Calculations on Pb4Zr3TiO12 [I4mm] with r²SCAN yield a total magnetic moment per atom of 0.00 μB per atom.

With r²SCAN, we obtain for rock-salt MnN [Fm-3m] a modulus of rigidity (G) of 131 GPa and a tensile modulus of 323 GPa.

Calculations on K6AlAs2 [Ibam] (wavelength: 555, thickness: 200) with r²SCAN yield a lowest of the three principal plasma energies of 0.93 eV, a ratio of the two largest principal plasma energies (smaller/larger) of 0.37, a reflectance R at λ = 555 nm of 18 %, a LSPR quality factor −ε′/ε″ (λ = 555 nm) of 0.00, a color coordinate L* of 49 and a colour coordinate a* of 4.

Measurements on SiO2 (amorphous, fused silica) find a band gap of 8.9 eV. With HSE, we obtain for SiO2 [P42/n] a calculated energy gap of 7.40 eV.

Calculations on Hg2SbOF6 [Fd-3m] with r2SCAN+rVV10 yield a K0 of 64 GPa.

Calculations on HgCdZn [I4mm] with r2SCAN+rVV10 yield a formation enthalpy of 0.07 eV per atom.

With r²SCAN, we obtain for K2CuAuS4 [Amm2] a crystal density of 3.18 g/cm3, a ΔE vs. competing phases of 57 meV atom⁻¹ and a cohesive energy of 3.27 eV per atom.

As measured, HfN (Fm-3m) has a work function of 3.7 eV. Calculations on the (10-10) face of HfN [P63/mmc] with GGA-PBEsol yield a work function of 3.08 eV.

With r²SCAN, we obtain for the (310) surface of W2IrB6 [Cmcm] a surface energy of 2.88 J/m2.

Calculations on KSbO3 [R-3] with HSE yield a calculated Eg (direct) of 4.84 eV.

Calculations on the (010) face of La2Ga3AlN6 [P1] with GGA-PBEsol yield a surface energy of 1.25 J/m2.

With r²SCAN, we obtain for Cu2BeGeS4 [I-42m] a cell volume per atom of 17.1 Å³/atom.

With r2SCAN+U, we obtain for langasite Ba3Fe3NbSi2O14 a crystal density of 4.73 g/cm3 and a ΔE vs. competing phases of 3 meV atom⁻¹.

With r²SCAN, we obtain for KHf4N5 [R-3m] a total magnetic moment per atom of 0.00 μB per atom.

Calculations on the (100) surface of Zr2Co6B [Fm-3m] with r²SCAN yield a surface energy of 2.54 J/m2.

With r²SCAN, we obtain for the (0001) face of MgHfTaN3 [P-6m2] a surface energy of 1.91 J/m2.

With rev-vdW-DF2, we obtain for SbTe [P-3m1] a formation enthalpy of -0.10 eV per atom.

Calculations on rock-salt YN [Fm-3m] with Boltzmann equation in r2SCAN yield a wave-like tunneling fraction of the lattice thermal conductivity at 300 K from the Boltzmann transport equation with r2SCAN of 0.74 %, a κL,max/κL,min at 300 K (r2SCAN, BTE) of 1.00, a minimum principal component of κph(300 K) from the BTE at the r²SCAN level of 21.22 W/m·K, a mean relative spectral width of the phonon modes at 300 K from Boltzmann transport theory at the r²SCAN level of 1.77 % and a r2SCAN direction-averaged lattice thermal conductivity κL at 300 K of 21.2 W/m·K.

Calculations on TeSeO4 [P21] with r2SCAN+rVV10 yield a K0 of 38 GPa.

With r2SCAN+rVV10, we obtain for Sc27Os9C34 [Cm] a transport spin polarisation Pt (negative for minority spin) of 0.00 %, an rms Fermi velocity of 2.83 10⁵ m/s, a minimum directional plasma frequency of 0.76 eV, a resistivity–MFP product of 35.8 10⁻¹⁶ Ω m², a ρ × λ (best axis) of 14.3 10⁻¹⁶ Ω m² and a product of bulk resistivity and mean free path along the least favourable axis of 187.6 10⁻¹⁶ Ω m².

With r²SCAN, we obtain for the (11-1) face of beta-TaON a VBM depth below vacuum of 6.54 eV.

With r²SCAN, we obtain for Sc2Sn3TeO12 [Cmm2] a formation enthalpy of -2.24 eV per atom.

Calculations on Pd6SiSb2 [P-62m] with r²SCAN yield a cell volume per atom of 16.4 Å³/atom.

Calculations on Mg2TiAlB8 [Pmmm] (spin-orbit: if heavy) with r²SCAN yield a ρph(300 K) along the best-conducting direction (r2SCAN, SOC-corrected where applicable) of 11.74 micro-ohm cm, a maximum-to-minimum directional resistivity ratio from r2SCAN with any spin-orbit coupling correction of 1.17, a phonon-limited resistivity at 77 K from the Ziman formula (r2SCAN, including any spin-orbit correction) of 0.36 micro-ohm cm, a phonon-limited TCR at 300 K (r2SCAN, including any SOC correction) of 0.565 % per K, a r2SCAN Drude scattering time τ of electrons at 300 K, including any SOC correction of 24.8 fs and a r²SCAN intraband plasma frequency with spin-orbit coupling correction, if any of 3.97 eV.